Calculated properties

Crystal & Symmetry & Theory & Remark & Mixing energy relative to Sn3GeTe4 and Sn3GeSe4 in the P4/mmm structure [meV per atom] \\
\hline
Sn6Ge2Te5Se3 & Immm & DFT-LDA & doubtful: it includes the strain energy of another functional's geometry & 14.12 \\